First-principles data

B3PAsSb [Cm, monoclinic]
functional: DFT (PBEsol)
formation energy from the elements: 0.03 eV per atom

CaLa2SbN [P4/mmm, tetragonal]
functional: DFT (PBEsol)
formation energy from the elements: -1.11 eV per atom

ordered Hg0.5Zn0.5Se [Pmc21, orthorhombic]
functional: DFT (LDA)
formation energy from the elements: -0.41 eV per atom

Y3IrAg2 [P-3m1]
functional: LAK
formation energy from the elements: -0.50 eV per atom

ZnAlSbTe [R3m]
functional: DFT (PBEsol)
formation energy from the elements: -0.25 eV per atom

Ca3La3AlGa2Si3 [C2, monoclinic]
functional: AM05
remark: doubtful: it includes the strain energy of another functional's geometry
formation energy from the elements: -0.59 eV per atom

Fe2Rh6AlGa3 [I4mm, tetragonal]
functional: PET-OMat-S (machine-learned potential)
formation energy from the elements: -0.55 eV per atom

ScSb3Se4Te2 [Pm]
functional: r2SCAN+D3(BJ)
formation energy from the elements: -0.58 eV per atom

CuPtAgAl [F-43m, cubic]
functional: TM
formation energy from the elements: -0.27 eV per atom

YAu2As2 [P-3m1]
functional: AM05
formation energy from the elements: -0.56 eV per atom

BaAu2Cu3 [P6/mmm, hexagonal]
functional: DFT (r2SCAN)
formation energy from the elements: -0.24 eV per atom

ZrSn5O3 [P31m, trigonal]
functional: DFT (r2SCAN)
formation energy from the elements: -0.98 eV per atom

La2Te2S [R-3m, rhombohedral]
functional: MACE-MPA-0 (machine-learned potential)
remark: doubtful: it includes the strain energy of another functional's geometry
formation energy from the elements: -1.61 eV per atom

Ta2GeP [Pc]
functional: DFT (PBEsol)
formation energy from the elements: -0.54 eV per atom

ordered InAs0.75Sb0.25 [R3m, rhombohedral]
functional: optPBE-vdW
formation energy from the elements: -0.17 eV per atom

YGa4ScN6 [P3m1, trigonal]
functional: DFT (LDA)
remark: doubtful: it includes the strain energy of another functional's geometry
formation energy from the elements: -1.08 eV per atom

RbNaPtF6 [P312, trigonal]
functional: r2SCAN+SOC
formation energy from the elements: -2.34 eV per atom

AuCd2AlS4 [I-42m, tetragonal]
functional: r2SCAN+rVV10+SOC
formation energy from the elements: -0.79 eV per atom

HfSiC2 [Pmc21, orthorhombic]
functional: DFT (LDA)
remark: doubtful: it includes the strain energy of another functional's geometry
formation energy from the elements: -0.13 eV per atom

Ni4HgSb [C2/m]
functional: DFT (r2SCAN)
formation energy from the elements: 0.14 eV per atom

NbCu3 [P63/mmc, hexagonal]
functional: DFT (PBEsol)
formation energy from the elements: 0.15 eV per atom

Na2TlAsSe4 [I-42m, tetragonal]
functional: DFT (r2SCAN)
formation energy from the elements: -0.66 eV per atom

TaIr [Pnma, orthorhombic]
functional: hybrid DFT (HSE06)
remark: doubtful: it includes the strain energy of another functional's geometry
formation energy from the elements: -0.74 eV per atom

Ta3NbV6Al2 [R3m, rhombohedral]
functional: BEEF-vdW
formation energy from the elements: -0.15 eV per atom